## As$_2$AuCa$_2$ (C2/m)
HSE06 results
theoretical SOC-corrected band gap: 0.00 eV

## CuInTiTe3 (P21/m)
HSE06 results
theoretical SOC-corrected band gap: 0.05 eV

## As$_4$La$_2$Pt$_3$Ru (P$\bar{4}$m2)
r2SCAN results
theoretical SOC-corrected band gap: 0.00 eV

## ordered Hf$_{0.5}$Zr$_{0.5}$Ru (P4/mmm)
r2SCAN results
theoretical SOC-corrected band gap: 0.00 eV

## Al$_{12}$Pt$_7$Sc$_2$ (P$\bar{6}$)
r2SCAN results
theoretical SOC-corrected band gap: 0.00 eV

## AsSc$_3$Te$_3$ (P6$_3$/m)
HSE06 results
theoretical SOC-corrected band gap: 0.00 eV

## Co$_2$PtRh$_9$ (P4/mmm)
r2SCAN results
theoretical SOC-corrected band gap: 0.00 eV

## As$_4$TeY$_5$ (C2/m)
r2SCAN+rVV10 results
theoretical SOC-corrected band gap: 0.00 eV

## Ca$_2$Ga$_{10}$Pt (I4/mmm)
r2SCAN results
theoretical SOC-corrected band gap: 0.00 eV

## PtSbSr (P$\bar{6}$m2)
r2SCAN+rVV10 results
theoretical SOC-corrected band gap: 0.00 eV

## KIrIn3 (Pm-3m)
r2SCAN results
theoretical SOC-corrected band gap: 0.00 eV

## Y6PtSe3S2 (C2/m)
HSE06 results
theoretical SOC-corrected band gap: 0.00 eV